{"formula": "GeSiO4", "sg": "Cmmm", "case": "(1 0 0) slab, slab thickness = 9.2 Å", "xc": "rigid-ion Morse (force field)", "surface energy [J/m²]": 2.07}
{"formula": "Ti2Hf2C3N", "sg": "R-3m", "xc": "PET-OMAD-S (machine-learned potential)", "lowest optical phonon at the zone centre (negative if imaginary) [cm⁻¹]": 113.0}
{"formula": "MnP-type PdSi", "case": "(1 0 0) slab, slab thickness = 5.6 Å", "xc": "GGA-PBE", "work function [eV]": 4.91}
{"formula": "AlIn6BN2P6", "sg": "Imm2", "xc": "r²SCAN", "volume [Å³ per atom]": 20.4}
{"formula": "Ti3Ta3Al2C4", "sg": "P3m1", "case": "Nb substituting for Ti (site 3 of 3), 1 in 12", "xc": "r²SCAN", "density of states within about 0.4 eV of the Fermi level [states/eV per atom]": 0.328}
{"formula": "NaH3SeO5", "sg": "Cc", "xc": "r2SCAN+D4", "electron effective mass [electron masses]": 0.63}
{"formula": "D022 Al3V", "sg": "I4/mmm", "case": "(1 0 0) slab, slab thickness = 5.7 Å", "xc": "GGA-PBEsol", "remark": "doubtful: it includes the strain energy of another functional's geometry", "surface energy [J/m²]": 2.09}
{"formula": "CaMnCoP2 (calcium manganese cobalt phosphide)", "sg": "I-4m2", "case": "neutral manganese-site vacancy (V_Mn), 25-atom host supercell, chemical potentials taken from the elemental phases", "xc": "GGA-PBE", "remark": "doubtful: it includes the strain energy of another functional's geometry", "formation energy [eV]": 0.93}
{"formula": "zinc-blende GaP", "sg": "F-43m", "case": "Si substituting for P, 1 in 16", "xc": "r2SCAN+D3(BJ)", "remark": "doubtful: it includes the strain energy of another functional's geometry", "substitution energy [eV]": 2.05}
{"formula": "HfZr", "sg": "P-6m2", "case": "(11-20) surface, 4.8 Å film", "xc": "GGA-PBEsol", "density of states within about 0.2 eV of the Fermi level [states/eV per atom]": 1.304}
{"formula": "Hf2CN", "sg": "R-3m", "case": "neutral nitrogen-site vacancy (V_N), 28-atom host supercell, chemical potentials taken from the elemental phases", "xc": "PET-MAD-S 1.6 (machine-learned potential)", "formation energy [eV]": 3.72}
{"formula": "Pt3Cu intermetallic", "sg": "Pmmm", "case": "(1 1 0) slab, slab thickness = 6.8 Å", "xc": "GGA-PBE", "density of states within about 0.2 eV of the Fermi level [states/eV per atom]": 1.620}
{"formula": "WMoN", "sg": "I-4m2", "case": "(100) surface, 8.5 Å film", "xc": "GGA-PBEsol", "density of states within about 0.2 eV of the Fermi level [states/eV per atom]": 0.550}
{"formula": "WGe2 (tungsten germanide)", "sg": "I4/mmm", "case": "(1 0 0) slab, slab thickness = 5.0 Å", "xc": "GGA-PBEsol", "remark": "doubtful", "density of states within about 0.2 eV of the Fermi level [states/eV per atom]": 0.508}
{"formula": "TiTaW2 intermetallic", "sg": "Cmm2", "xc": "EAM (force field)", "lowest optical phonon at the zone centre (negative if imaginary) [cm⁻¹]": 62.33}
{"formula": "AlSe (aluminum selenide)", "sg": "C2/m", "case": "two-dimensional (2D) nanosheet, 2-layer", "xc": "rev-vdW-DF2", "ionization energy [eV]": 5.23}
{"formula": "ReAg2Cl6 (rhenium silver chloride)", "sg": "R-3", "xc": "HSE06@PBE", "magnetic moment [μB per atom]": 0.33}
{"formula": "SnGeSTe", "sg": "Cm", "xc": "BLYP", "electron effective mass [electron masses]": 0.21}
{"formula": "MgSn3O4 (magnesium tin oxide)", "sg": "Pmm2", "case": "two-dimensional (2D) nanosheet, 2-layer", "xc": "HSE06@PBE", "remark": "doubtful", "electron affinity [eV]": 3.56}
{"formula": "PdNiSi2 (palladium nickel silicide)", "sg": "Pmn2_1", "case": "(1 0 0) slab, slab thickness = 5.1 Å", "xc": "GGA-PBEsol", "remark": "doubtful", "density of states within about 0.2 eV of the Fermi level [states/eV per atom]": 0.388}
{"formula": "NiCuO4 (nickel copper oxide)", "sg": "Imma", "case": "(1 1 0) slab, slab thickness = 7.9 Å", "xc": "r²SCAN", "largest spin moment on one atom [μB]": 0.469}
{"formula": "ZrVS4 (zirconium vanadium sulfide)", "case": "two-dimensional (2D) nanosheet", "xc": "MACE-MPA-0 (machine-learned potential)", "mean in-plane Young's modulus of the sheet [N/m]": 67.40}
{"formula": "Ta2NbC3 (tantalum niobium carbide)", "sg": "C2/m", "xc": "PW91", "density of states within about 0.4 eV of the Fermi level [states/eV per atom]": 0.316}
{"formula": "AgSnSe2 (silver tin selenide)", "sg": "R-3m", "case": "neutral tin-site vacancy (V_Sn), 28-atom supercell", "xc": "GGA-PBE", "density of states within about 0.4 eV of the Fermi level [states/eV per atom]": 0.368}